alpha-copper(II) hypophosphite
functional: HSE06
theoretical direct gap Eg^dir: 4.67 eV